Calculated properties

At the GGA-PBEsol level, a single Nb adatom on monolayer MoS2 (unreacted with the surface) (remark: the same calculation in r2SCAN+rVV10 missed its lab check; the program warned about an electronic state) shows a single-atom adsorption strength relative to the gas-phase atom (higher = more strongly bound) of 3.19 eV.
At the transition-state theory on PBE0-D3(BJ) with Lindemann falloff level, the gas-phase reaction Al(CH3CH(CH2)CH3)2Cp → AlH(CH3CH(CH2)CH3)Cp + CH3C(CH2)CH3 (remark: the same calculation in ωB97M-V missed its lab check on main-group rates) shows a common logarithm of the gas-phase rate coefficient in s⁻¹ at 300 °C, N2 pressure 100 Pa of 1.3.
According to HSE06-D3(BJ)//r2SCAN+rVV10, the reaction O-Hf(NEtMe)3* + HCOOH → O-Hf(NEtMe)2(O2CH)* + HNEtMe (co-reactant's ligand exchange; following O-H* + Hf(NEtMe)4 → O-Hf(NEtMe)3* + HNEtMe; the grafted Hf is bonded to one O and one OH of the surface) on alpha-cristobalite SiO2 (101) surface, single silanol coverage 4.9 /nm² (1.63 nm² surface cell) (remark: not checked against measurements; includes a rearrangement after desorption; other bonds change too) has an energy required to desorb the gaseous product of -0.16 eV.
At the BEEF-vdW + harmonic transition-state theory on rescaled rev-vdW-DF2 geometries and vibrations level, inward diffusion of H at the Al-terminated RuAl(100) surface (1.4 H atoms/nm², from its most stable site up to 2.15 Å deep to that 2.15 to 4.3 Å deep, no tunneling) (remark: not checked against measurements; has an imaginary mode, so a lower structure may lie near) shows a common logarithm of the first-order rate constant (s⁻¹) at 200 °C of 9.2, a common logarithm of the first-order rate constant (s⁻¹) at 300 °C of 9.5 and a common logarithm of the first-order rate constant (s⁻¹) at 400 °C of 9.7.